PbCu3O2Se2 (Fmm2)
functional: GGA-PBEsol
DOS within ~0.2 eV of E_F: 0.316 states/eV per atom

MAX-phase GaNTi2, +0.75% strain applied along the [0001] axis
functional: GGA-PBEsol
DOS within ~0.2 eV of E_F: 0.408 states/eV per atom
strain-induced change in total energy: 0.524 meV atom⁻¹
longitudinal stress in uniaxial tension (+) or compression (−): 1.817 GPa

AgHfTi (I4mm, No. 107)
functional: v2-sregTM
DOS within ~0.2 eV of E_F: 0.473 states/eV per atom
Fermi velocity averaged over the Fermi surface: 4.065 10⁵ m/s

Cd3Se2Sn2Te3 (C2/m, No. 12), same cell size and shape as Sn2Ge3Se2Te3
functional: r²SCAN
DOS within ~0.2 eV of E_F: 0.086 states/eV per atom

Ti2CuAl (Pmmm), at 16 GPa
functional: r2SCAN+rVV10
DOS within ~0.2 eV of E_F: 0.711 states/eV per atom

Co4Sc3Zn (R-3m, No. 166)
functional: r²SCAN
DOS within ~0.2 eV of E_F: 0.482 states/eV per atom

Hf2TaW6 (C2/m, No. 12), same cell size and shape as Ti2TaW6
functional: MS2
DOS within ~0.2 eV of E_F: 0.693 states/eV per atom

rutile VO2 (P42/mnm), +3.38% shear strain between [110] and [001]
functional: AM05
DOS within ~0.2 eV of E_F: 0.539 states/eV per atom
DOS spin polarization near E_F: 84.04 %
maximum site-projected spin moment: 1.026 Bohr magnetons

delta-AuSn, biaxially strained by -1% in the (0001) plane
functional: r²SCAN
DOS within ~0.2 eV of E_F: 0.319 states/eV per atom
Fermi velocity averaged over the Fermi surface: 11.97 10⁵ m/s
strain-induced change in total energy: 2.367 meV atom⁻¹
average in-plane stress (tensile positive): -1.616 GPa

2H-tantalum disulphide (P63/mmc, No. 194)
functional: r2SCAN+D3(BJ)
DOS within ~0.2 eV of E_F: 0.757 states/eV per atom
total-energy difference E − E_R-3m: -16.67 meV atom⁻¹

hexagonal chromium heminitride, +1% strain applied along the [1-100] axis
functional: LAK
DOS within ~0.2 eV of E_F: 0.967 states/eV per atom

B4GaHf (Immm, No. 71), same cell size and shape as AlGaB4
functional: r²SCAN
DOS within ~0.2 eV of E_F: 0.172 states/eV per atom

In2NTi6 (P-3m1, No. 164), at 1.5 GPa
functional: GGA-PBEsol
DOS within ~0.2 eV of E_F: 1.198 states/eV per atom

CoSbSr (P63/mmc, No. 194)
functional: rVV10
remark: doubtful
DOS within ~0.2 eV of E_F: 1.108 states/eV per atom

AuBa2Bi3Pd4 (P-4m2, No. 115), same cell size and shape as Ba2Pd4AuSb3
functional: AM05
DOS within ~0.2 eV of E_F: 0.449 states/eV per atom

AgPt5 (P4/mmm, No. 123), biaxially strained by +0.8% in the (100) plane
functional: rSCAN
DOS within ~0.2 eV of E_F: 1.358 states/eV per atom